DFT results

At the r²SCAN ΔSCF level, amorphous InGaZnO4 (cooled at 3 K/ps) (defect-free) (remark: such values missed their lab check; a learned potential made the glass) shows a change in the average O 1s minus Ga 2p core-level binding-energy separation with respect to crystalline β-Ga2O3, mean over 8 quenched samples of -0.25 eV, a lowest of 8 quenched samples, change in the mean EB(O 1s) − EB(Ga 2p) relative to crystalline β-Ga2O3 of -0.30 eV, a change in the mean O 1s − Ga 2p binding-energy difference relative to crystalline β-Ga2O3, highest of 8 quenched samples of -0.17 eV, a 1σ of Δ⟨EB(O 1s) − EB(Ga 2p)⟩ over 8 quenched samples of 0.04 eV, a change in the average core-level binding-energy difference O 1s minus In 3d from crystalline In2O3, average of 8 quenched samples of 0.14 eV and a shift of the mean BE(O 1s) − BE(In 3d) versus crystalline In2O3, minimum over 8 quenched samples of 0.00 eV.